First-principles data

We ran optB88-vdW on the Al2Co3Mo3 (10-10) surface (R32, no. 155) (t_film = 8.0 Å) and found that its vacuum work function is 4.4 eV.
When the Al3Cu3Ag (11-20) surface (R3m, no. 160) (t_film = 5.5 Å) is calculated with r2SCAN, the calculated energy band gap is 0.0 eV.
We ran r2SCAN on Cu5Sb (C2/m, no. 12) and found that its closest atom–atom distance is 2.487 Å.
When the Mg3Ba (0001) surface (P6_3/mmc, no. 194) (t_film = 8.0 Å) is calculated with LDA, the electronic density of states near the Fermi level (within about 0.2 eV) is 0.954 states/eV per atom.
When AuCo7Fe2Ti2 (Pm, no. 6) (far configuration) is calculated with PBEsol (remark: doubtful), the electronic density of states near the Fermi level (within about 0.4 eV) is 1.131 states/eV per atom, the spin polarization P close to the Fermi level is -54.68 %, the net spin magnetisation per cell is 26.06 Bohr magnetons, the maximum site-projected spin moment is 2.834 Bohr magnetons and the pair interaction energy (negative = attractive) is -0.192 eV.
When a P atom occupying a S lattice site (P_S) (next to 3 Hg and 1 Zn) in Zn3HgS3Te (P3m1, no. 156) (1/12 substitution) is calculated with PBEsol+D3 (remark: doubtful: it includes the strain energy of another functional's geometry), the ΔE_sub is 1.2 eV.
We ran PBEsol on a neutral vacancy on the S sublattice (V_S) (site 1 of 3) in a sheet of PtHf2S3Se3 (27-atom supercell, referenced to the pure elements) and found that its formation energy E_f is 1.7 eV.
We ran rev-vdW-DF2 on Ag4Ca4Te4I3Cl (Cm, no. 8) and found that its volume per atom is 31 Å³/atom.
We ran HSE06 on a Sb atom occupying a Si lattice site (Sb_Si) in InLiSi2O6 pyroxene (1/8 substitution) (remark: doubtful) and found that its calculated largest eigenvalue gap in the neighborhood of the Fermi level is 1.878 eV.
We ran HSE06 on the (110) surface of ScTa4Fe5 (P4/mmm) (6.4 Å film) (remark: doubtful) and found that its vacuum work function is 4.4 eV.
We ran SevenNet-l3i5 (machine-learned potential) on BiCo3La3 (P6_3/m, no. 176) (remark: without LO-TO splitting) and found that its highest phonon wavenumber at q = 0 (without LO–TO splitting) is 290 cm^-1.
When the (101) surface of V4MoIr5 (P4/mmm) (8.1 Å film) is calculated with r2SCAN, the vacuum work function is 4.4 eV.
We ran HSE06 on the HfFe2F8 (110) surface (I-42m, no. 121) (t_film = 7.0 Å) and found that its magnetization M is 0.7 Bohr magnetons per atom.
When PdGaCu2Zr8 (P422, no. 89) is calculated with r2SCAN, the volume per atom is 20 Å³/atom.
We ran HSE06 on the CrCa3N3 (001) surface (Cmcm, no. 63) (t_film = 10.0 Å) and found that its magnetization M is 0.1 Bohr magnetons per atom.
When the La4Ba (101) surface (I4/mmm, no. 139) (t_film = 7.3 Å) is calculated with HSE06, the electronic density of states near the Fermi level (within about 0.2 eV) is 1.350 states/eV per atom.